Simulation summary

Calculations on Hf2Ag [I4/mmm] with PET-MAD-S 1.6 (machine-learned potential) yield a formation energy of -0.10 eV per atom.
Calculations on PtNiGe2 [Pmn21] (-2% [010] uniaxial strain) with PBEsol yield a volume per atom of 14.7 Å³/atom.